## freestanding (-111)-oriented monoclinic Hf0.5Zr0.5O2 (P21/c) thin film with a thickness of 5 cation layers, Hf and Zr occupying alternate planes, -3% equibiaxial strain, adsorbate-free
PBEsol on r²SCAN+rVV10 geometries results
remark: not checked against measurements
absolute difference in E_vac between the top and bottom surfaces: 0.11 eV

## a free-standing (101) film of 8 cation layers cut from tetragonal (P42/nmc) ZrO2, indexed on a 3.6 × 3.6 × 5.2 Å cell, with 4 × (O replaced by 2 F) on each face per 45 Å² cell
LDA on r²SCAN+rVV10 geometries results
remark: not checked against measurements; it may have no barrier to the lower form; only metastable
absolute difference in E_vac between the top and bottom surfaces: 0.78 eV